When Fe<sub>3</sub>Co<sub>2</sub>Ir<sub>3</sub> (Pmmm, No. 47) is calculated with DFT-r2SCAN, the 3d-projected local density of states at the Fermi level per eV per iron atom is 0.45, the 3d-projected local density of states at the Fermi level per eV per cobalt atom is 0.42 and the 5d-projected local density of states at the Fermi level per eV per iridium atom is 0.63.

When LiPb2NiO6 (P1) is calculated with r2SCAN+U shifted to the HSE06 gap, the refractive index (589 nm, 56° from c) is 2.44, the refractive index (589 nm, 41° from c) is 2.78 and the RI at 589 nm (vibration direction 32° from a) is 3.01.